DFT results

Formula & Space group & System & Theory & Electron-phonon coupling parameter & Conduction-electron mean free path at room temperature [nm] \\
\hline
RhZnSn & F-43m, No. 216 & on the lattice of AgZnSn & DFT-PBEsol & 0.569 & 6.487 \\
TiGeSi & Fdd2, No. 43 & - & DFT-PBEsol & 0.281 & 11.57 \\